1. GaN–a-Al0.6B0.4O1.5 interface: dielectric-dependent PBE0 (remark: a learned potential made the glass) theoretical forbidden gap width of the dielectric 8.32 eV
2. film of KTaO3(110) on CuGaSe2(101), coincidence cell 2: r2SCAN+rVV10 with HSE06 band edges valence band lineup (film measured from the substrate) -2.94 eV, conduction band lineup (film measured from the substrate) -0.876 eV
3. Sc2Si2O7(010) covered by PbTe(100): r2SCAN+rVV10 work per unit area to separate the interface into two free surfaces 0.664 J/m2, shortest interatomic distance across the interface 2.41 Å, interface dipole (ID) 0.911 eV
4. CaHfO3–CaSnO3 heterointerface grown on GdScO3(001): a dielectric-dependent hybrid + SOC (remark: this method failed a lab check: barrier for electrons) conduction band lineup (second layer measured from the first layer) -2.13 eV
5. Sc2Sn in Pnma: r2SCAN meta-GGA mean atomic volume 23.0 Å³/atom
6. CdZnTe2(100) [zincblende (110)] covered by Be(0001): r2SCAN+rVV10 (remark: this method failed a lab check: work of separation) work per unit area to separate the interface into two free surfaces 0.621 J/m2
7. Rh(001) on CaF2(111) (fluorite structure): r2SCAN+rVV10 (remark: this method failed a lab check: a work of adhesion's change between two substrates) reversible work per unit area to separate the interface into two free surfaces 0.570 J/m2, work of adhesion (capped at twice the metal surface energy) 0.574 J/m2, wetting angle 144 degrees
8. CaO(100) covered by ThN(100), coincidence cell 2: r2SCAN+rVV10 shortest interatomic distance across the interface 2.71 Å, interface dipole (ID) 1.58 eV
9. MgAl2O4(110) covered by Pt(110): r2SCAN+rVV10 (remark: this method failed a lab check: work of separation) work per unit area to separate the interface into two free surfaces 1.39 J/m2
10. film of V2Se9(110) on monoclinic Ga2O3(100): r2SCAN+rVV10 with HSE06 band edges valence band lineup (film measured from the substrate) 2.61 eV, conduction band lineup (film measured from the substrate) -0.0256 eV
11. LaGaO3(110) covered by Mg2PN3(100): r2SCAN+rVV10 work per unit area to separate the interface into two free surfaces 1.72 J/m2, shortest interatomic distance across the interface 1.95 Å, interface dipole (ID) 0.130 eV
12. monoclinic YMoN3 in C2/c: r2SCAN meta-GGA magnetic moment per atom 0.00 Bohr magnetons per atom
13. Cmcm YGe3(010) on P63/mmc Ru(0001), fit 2: r2SCAN+rVV10 work per unit area to separate the interface into two free surfaces 4.21 J/m2, shortest interatomic distance across the interface 2.48 Å, junction contact potential -0.161 eV
14. NaHoS2(0001) contacted by Ti5Si4(100): r2SCAN+rVV10 with HSE06 band edges (remark: this method failed a lab check: a barrier's change between two metals on one substrate; 4f levels left out) electron Schottky barrier 0.576 eV, hole Schottky barrier 2.53 eV
15. orthorhombic SrZrO3(010) covered by MoN(10-10): r2SCAN+rVV10 (remark: this method failed a lab check: work of separation) work per unit area to separate the interface into two free surfaces 2.30 J/m2
16. Fm-3m Al(100) on Pmna PdP2O6(210): r2SCAN+rVV10 (remark: this method failed a lab check: work of separation) work per unit area to separate the interface into two free surfaces 2.34 J/m2
17. film of RbGeI3(110) on ZnSiO3(010): r2SCAN+rVV10 with HSE06 band edges valence band lineup (film measured from the substrate) 4.03 eV, conduction band lineup (film measured from the substrate) -1.17 eV
18. film of LiBr(100) on cubic SrZrO3(100): r2SCAN+rVV10 with HSE06 band edges valence band lineup (film measured from the substrate) 0.0610 eV, conduction band lineup (film measured from the substrate) 1.35 eV
19. film of Ag5SbS4(010) on BaAgP(0001), coincidence cell 2: r2SCAN+rVV10 with HSE06 band edges valence band lineup (film measured from the substrate) -1.61 eV, conduction band lineup (film measured from the substrate) -0.869 eV
20. FeF2(101) contacted by CoGe(100): r2SCAN+rVV10 with HSE06 band edges (remark: this method failed a lab check: a barrier's change between two metals on one substrate) electron Schottky barrier 2.11 eV, hole Schottky barrier 1.60 eV
21. film of MoO3(100) on CaF2(111), coincidence cell 2: r2SCAN+rVV10 with HSE06 band edges valence band lineup (film measured from the substrate) -0.135 eV, conduction band lineup (film measured from the substrate) -6.42 eV
22. monolayer HfSe2 on NiAl(110): r2SCAN+rVV10 with HSE06 band edges (remark: this method failed a lab check: a barrier's change between two contacts, against spectra) electron Schottky barrier 0.304 eV, hole Schottky barrier 0.832 eV
23. film of RbF(100) on Si(110), coincidence cell 3: r2SCAN+rVV10 with HSE06 band edges valence band lineup (film measured from the substrate) -4.54 eV, conduction band lineup (film measured from the substrate) 2.09 eV
24. P4/mmm NbIr(101) on Pnma PtSi(011): r2SCAN+rVV10 work per unit area to separate the interface into two free surfaces 3.09 J/m2, shortest interatomic distance across the interface 2.28 Å, junction contact potential -0.759 eV
25. InxAl1−xAs (x = 0.5)–In0.6875Al0.3125As0.9375Sb0.0625 heterointerface grown on AlP0.4375Sb0.5625(001): HSE06 + SOC conduction band lineup (second layer measured from the first layer) -0.288 eV, valence band lineup (first layer measured from the second layer) -0.296 eV, theoretical band gap of the first layer 1.45 eV, theoretical band gap of the second layer 0.869 eV
26. Mo(110) covered by Mo2B(001): r2SCAN+rVV10 work per unit area to separate the interface into two free surfaces 5.96 J/m2, shortest interatomic distance across the interface 2.21 Å, junction contact potential 0.332 eV
27. Fm-3m ZrB12(100) on P-3m1 Ge2Sb2Te5(0001): r2SCAN+rVV10 with HSE06 band edges (remark: this method failed a lab check: a barrier's change between two metals on one substrate) electron Schottky barrier 0.0434 eV, hole Schottky barrier 0.289 eV
28. 1L-phosphorene/1L-BiTeBr: r2SCAN+rVV10 (remark: unreliable, as it has next to no gap) interface binding energy 12.8 meV/Å^2, interlayer separation 3.44 Å, interfacial dipole shift 0.000900 eV
29. film of GdVO4(110) on AlN(10-10): r2SCAN+rVV10 with HSE06 band edges (remark: 4f levels left out) valence band lineup (film measured from the substrate) -2.36 eV, conduction band lineup (film measured from the substrate) -3.55 eV
30. BAs(111)B covered by Sc2C(0001): r2SCAN+rVV10 (remark: this method failed a lab check: work of separation) work per unit area to separate the interface into two free surfaces 3.40 J/m2
31. I4/mmm Pt2Si(100) on Fm-3m Cu(100), fit 3: r2SCAN+rVV10 work per unit area to separate the interface into two free surfaces 3.03 J/m2, shortest interatomic distance across the interface 2.39 Å, junction contact potential 0.657 eV
32. PtS2(0001) contacted by Ni3Ge(100): r2SCAN+rVV10 with HSE06 band edges (remark: this method failed a lab check: a barrier's change between two metals on one substrate) electron Schottky barrier 0.605 eV, hole Schottky barrier 0.595 eV